Simulation summary

compound & system & method & remark & intensity-weighted band center in the harmonic approximation [cm^-1] \\
\hline
amorphous SiO$_{2}$ with a surface OH density of 4.1 nm⁻² & band of the C-H stretch of CH2 bonded to C and N (mixed with the antisymmetric C-H stretch of CH2 bonded to two C; the highest in wavenumber of 3 such; 2 modes per cell) at the reacting site after the step O-H* + SiMe3(NC4H8) → O-SiMe2(NC4H8)* + CH4, cell area 1.5 nm² & rev-vdW-DF2 & such values missed their lab check in r2SCAN+rVV10; one small patch, and a learned potential made the glass; the product may have lower forms & 2993 \\